Calculated properties

DFT (PBEsol) predicts that V_HfV_Si in HfSi2 (Cmcm, #63) (remark: the same calculation in r2SCAN missed its lab check on diffusion in compounds; a lower path may exist) has an a-axis diffusion barrier of 2.26 eV, an activation energy for diffusion along a (formation + migration), stoichiometric crystal at 300 °C of 4.24 eV, a c-axis migration barrier of 2.10 eV and a defect formation energy plus migration barrier along the c axis, stoichiometric crystal at 300 °C of 4.09 eV.

DFT (PBEsol) predicts that the Y adatom on Al/Y-terminated D019 Al3Y(10-10) (most stable bulk-truncated termination) (remark: the same calculation in r2SCAN missed its lab check on pure metals' adatoms) has a migration energy Em for motion along [001] of 1.97 eV and an Arrhenius activation energy for diffusion (formation + migration) in direction [001], stoichiometric material at 300 °C of 3.38 eV.

RPBE predicts that the Al vacancy on Al/Cu-terminated C2/m CuAl(001) (ideal cut, lowest-energy termination, cell with β = 125°) (remark: the same calculation in r2SCAN missed its lab check on pure metals' adatoms; its lowest form is Cu vacancy plus Cu on Al's site) has a migration energy Em for motion along [0-10] of 0.70 eV, an Arrhenius activation energy for diffusion (formation + migration) in direction [0-10], stoichiometric material at 300 °C of 1.45 eV and an energy of the saddle point for diffusion in the [0-10] direction with respect to the unreconstructed defect of 0.57 eV.

PBEsol on r2SCAN geometries gives Ni migration by the vacancy mechanism in ZrN (Fm-3m) (on N's site, paired with a vacancy of N) (remark: not checked against measurements; activation energies built on it missed their lab check) a migration energy for three-dimensional diffusion of 3.05 eV and a highest saddle-point energy for solute jumps, relative to the most stable solute–vacancy pair of 2.55 eV.

DFT (PBEsol) gives interstitial S (S_i) diffusion in diamond cubic Si (path: the lowest for long-range travel, charge 0) a migration barrier of 1.24 eV.

DFT (r2SCAN) predicts that N migration by the interstitial mechanism in Nb (Im-3m) (path: the lowest for long-range travel) (remark: an unconfirmed saddle) has a migration barrier of 1.46 eV.

DFT (r2SCAN) predicts that Ru migration by the vacancy mechanism in VN (P-6m2) (on V's site, paired with a vacancy of V) (remark: not checked against measurements; activation energies built on it missed their lab check) has a migration barrier Em (∥ [001]) of 2.87 eV, an upper bound on the migration barrier for three-dimensional diffusion of 3.45 eV and a highest saddle-point energy for solute jumps, relative to the most stable solute–vacancy pair of 1.51 eV.

PBEsol on r2SCAN geometries predicts that Mn migration by the vacancy mechanism in NiAl (Pm-3m) (on Ni's site, paired with a vacancy of Ni) (remark: not checked against measurements; an upper bound; activation energies built on it missed their lab check) has a migration energy for three-dimensional diffusion of 2.68 eV and a highest saddle-point energy for solute jumps, relative to the most stable solute–vacancy pair of 2.27 eV.

hybrid DFT (HSE06) predicts that interstitial N (N_i) diffusion in zircon-type HfSiO4 (path: the lowest for long-range travel along one line, charge -3) (remark: not checked against measurements) has a migration barrier of 1.70 eV.

DFT (PBEsol) predicts that the Ti adatom on Al-terminated D022 Al3Ti(103) (ideal cut, lowest-energy termination) (remark: the same calculation in r2SCAN missed its lab check on pure metals' adatoms; its lowest form is Ti on Al's site plus Al adatom; may include the magnetism of the slab's underside; uses lower magnetic states in which it wasn't relaxed; this ideal face wouldn't be stable in equilibrium) has a migration energy Em for motion along [010] of 1.25 eV, an Arrhenius activation energy for diffusion (formation + migration) in direction [010], stoichiometric material at 300 °C of 2.24 eV and an energy of the saddle point for diffusion in the [010] direction with respect to the unreconstructed defect of 0.66 eV.

RPBE gives a Zr_i center in Al3Zr (I4/mmm, #139) (Strukturbericht D0_23) (remark: the same calculation in r2SCAN missed its lab check on diffusion in compounds; its lowest form is Zr on Al's site plus Al interstitial) a basal-plane migration energy of 1.59 eV, a sum of defect formation energy and basal-plane migration barrier, stoichiometric crystal at 300 °C of 5.04 eV and a transition-state energy for basal-plane migration, referenced to the unreconstructed defect of 1.46 eV.

optB86b-vdW on r2SCAN geometries predicts that vacancy-mediated migration of Ni in Rh (Fm-3m, #225) (occupying the Rh lattice site, associated with a missing Rh atom) (remark: not checked against measurements) has a migration energy for three-dimensional diffusion of 1.63 eV, a highest saddle-point energy for solute jumps, relative to the most stable solute–vacancy pair of 1.20 eV and a binding energy of the solute–vacancy pair (positive values mean binding) of 0.05 eV.

RPBE gives diffusion of the Al self-interstitial along the metastable form of the Σ5 (310)[001] symmetric tilt grain boundary in θ-CuAl2 (remark: not checked against measurements; metastable, as the host can rebuild around the defect; the defect's lowest form includes an antisite, and might come apart) a ΔEm ([001]) of 0.50 eV.

hybrid DFT (HSE06) gives vacancy-assisted diffusion of substitutional Sn on Ga sites in hexagonal GaN (path: the lowest for long-range travel within one plane, charge -2) (remark: not checked against measurements) a migration barrier of 2.47 eV.

hybrid DFT (HSE06) predicts that interstitial He (He_i) diffusion in low quartz (SiO2) (path: the lowest for long-range travel along one line, charge 0) (remark: an unconfirmed saddle; not checked against measurements) has a migration barrier of 0.22 eV, a migration volume (positive if pressure raises the barrier) of 2.6 Å³, a strain derivative of the migration barrier for biaxial strain in the (001) plane (tensile positive) of -20 meV/%, a (∂Em/∂ε)_min over orientations, uniaxial stress along [100], tension positive of -28 meV/% and a largest (most positive) strain coefficient of the migration energy among orientations, under uniaxial tension along [100] of 8 meV/%.

HSE06 on r2SCAN geometries gives Ni migration by the interstitial mechanism in TiN (Fm-3m) (remark: not checked against measurements; a hybrid on so coarse a k-mesh is unreliable in a metal) a migration energy for three-dimensional diffusion of 1.10 eV.

hybrid DFT (HSE06) predicts that interstitial Na (Na_i) diffusion in zinc blende InP (F-43m, #216) (path: the lowest for long-range travel, charge +1) has a migration barrier of 0.91 eV.

DFT (PBEsol) gives diffusion of the interstitial O along the Σ5 (310)[001] symmetric tilt grain boundary in CsCl-type RuAl (remark: not checked against measurements) a ΔEm ([001]) of 0.65 eV, a ΔEm ([1-30]) of 2.59 eV, a lowest activation energy for migration along the boundary minus that in the bulk of -0.73 eV and a migration barrier in the easiest direction minus the bulk's, plus the segregation energy of -2.48 eV.

PBEsol on r2SCAN geometries predicts that vacancy-mediated migration of Na in Ti5Si3 (P63/mcm, #193) (occupying the Ti lattice site, associated with a missing Ti atom) (remark: not checked against measurements; activation energies built on it missed their lab check) has a migration barrier Em (∥ [001]) of 2.76 eV, an upper bound on the migration barrier for three-dimensional diffusion of 3.34 eV and a highest saddle-point energy for solute jumps, relative to the most stable solute–vacancy pair of 1.16 eV.

PBEsol on r2SCAN geometries gives vacancy-mediated migration of Ru in Mo2N (I41/amd, #141) (occupying the Mo lattice site, associated with a missing Mo atom) (remark: not checked against measurements; the host's order may not be its lowest; the perfect host can distort, which makes this less sure; a lower path may be missing; activation energies built on it missed their lab check) a migration barrier within the (001) plane of 2.35 eV, an upper bound on the migration barrier for three-dimensional diffusion of 2.54 eV and a highest saddle-point energy for solute jumps, relative to the most stable solute–vacancy pair of 2.02 eV.

DFT (r2SCAN) predicts that interstitial Cu (Cu_i) diffusion in cubic AlAs (path: the lowest for long-range travel, charge +1) (remark: not checked against measurements) has a migration barrier of 0.38 eV, a migration volume (positive if pressure raises the barrier) of -0.7 Å³, a strain derivative of the migration barrier for biaxial strain in the (001) plane (tensile positive) of 4 meV/%, a (∂Em/∂ε)_min over orientations, uniaxial stress along [110], tension positive of 1 meV/% and a largest (most positive) strain coefficient of the migration energy among orientations, under uniaxial tension along [110] of 3 meV/%.

optB86b-vdW on r2SCAN geometries gives interstitial Zn (Zn_i) diffusion in TaSi2 (P6222, #180) (remark: not checked against measurements) a migration barrier Em (∥ [100]) of 0.77 eV, a migration energy for three-dimensional diffusion of 1.45 eV and a transition-state solution energy of Zn, highest saddle, vs. elemental bulk Zn of 4.63 eV.

DFT (PBEsol) predicts that V_Al at the fcc Al(311) surface (larger supercell (132 sites), unreconstructed surface) (remark: the same calculation in r2SCAN missed its lab check on pure metals' adatoms) has a migration energy Em for motion along [0-11] of 0.48 eV and a migration energy Em for motion across [0-11] of 0.76 eV.

DFT (r2SCAN) gives the Pd monovacancy on the Pd termination of Fe2P-type Pd2Si(11-20) (most stable bulk-truncated termination) (remark: this method missed its lab check on pure metals' adatoms; this ideal face wouldn't be stable in equilibrium; the crystal distorts easily, so it may depend on the cell) a migration energy Em for motion along [001] of 1.14 eV.